DFT results

We ran PET-MAD-S 1.6 (machine-learned potential) on CuAlMo2Se8 (P2) and found that its volume per atom is 20.6 Å³/atom.
When orthorhombic Mg1 Pb1 Sn1 (Fmmm) is calculated with MACE-MPA-0 (machine-learned potential), the volume per atom is 26.9 Å³/atom.